gas-phase ion-pair formation e⁻ + Se(OH)(OMe) → Se(OH)⁻ + OCH3⁺ (rearranged) + e⁻ by r²SCAN-D4//ωB97X-D3(BJ) (remark: not checked against measurements) => thermochemical threshold E_th(0 K) 8.02 eV
near-interface Si dangling bond with three O neighbours in SiO₂/Si(001) (model 2), 2.6 Å into the amorphous SiO2 from interface 1, total charge 0, reaction: Si• + H2O → Si-OH + H by r2SCAN (remark: one path at one site in one model; not checked against measurements) => forward energy barrier 0.98 eV, barrier height for the reverse reaction 1.39 eV, ΔE_rxn -0.40 eV
gas-phase reaction SiFI3 → SiFI2 + I by CCSD(T)//PBE0-D3(BJ) => Δ_rH(298 K) 289.8 kJ mol⁻¹
As₂Ni₄Y (P4₂/mnm), relaxed using the r2SCAN functional by PBEsol => product of bulk resistivity and electron mean free path for current along a, with constant mean free path 22.2 ×10⁻¹⁶ Ω m², (ρ₀λ)_c, constant mean free path 11.6 ×10⁻¹⁶ Ω m², ρλ (constant λ, from direction-averaged σ) 17.0 ×10⁻¹⁶ Ω m²
amorphous Si₃N₄ with 4.3 NH₂ and 4.3 NH per 100 Å² of surface, reaction [C5H7O2]* + Mo(MeCp)(CO)2(NO) → [C5H7O2]Mo(MeCp)(CO)(NO)* + CO (Mo(MeCp)(CO)2(NO) = dicarbonyl(methylcyclopentadienyl)(nitrosyl)molybdenum) at a full inhibitor layer of acetylacetone (enol) (bound by Hacac + NH2* → C5H7O2* + NH3; 3.4 per nm²), less one molecule per cell,, 1.16 nm² periodic slab, gas held at 10 Pa by transition-state theory on rev-vdW-DF2//r²SCAN+rVV10 (remark: not checked against measurements; its edge-sharing tetrahedra may be unusually reactive; one patch of a glass that a learned potential made; the slab has a lower form; with estimated vibrations) => Arrhenius-form activation energy for release of the gaseous product from the surface at 250 °C 0.14 eV, log10 k_des (k_des in s⁻¹) for the gaseous product at 250 °C 12.5
N₂H₄ on Mo(110) at an initial Cp coverage of 1.7 nm⁻², supercell area of 1.75 nm² by r²SCAN+rVV10//rev-vdW-DF2 (remark: the same calculation in rev-vdW-DF2 missed its lab check on clean surfaces) => energy of adsorption (negative = exothermic) -1.54 eV
clean W(110) surface, inhibitor layer of hexamethyldisilazane (bound by SiMe3(NHSiMe3) → Si2C6H18N* + ½ H2), surface cell area 1.48 nm² by RPBE//r²SCAN+rVV10 (remark: r2SCAN+rVV10 missed its lab check on layers' densities and losses; a molecule has in effect broken) => reaction energy per added molecule from 1.3 to 2 per nm² 1.91 eV
gaseous SiCl2(NiPr2)⁺, cation of: dichloro(diisopropylamido)silicon by ωB97M-V//ωB97X-D3(BJ) => multiplicity of the most stable spin state 1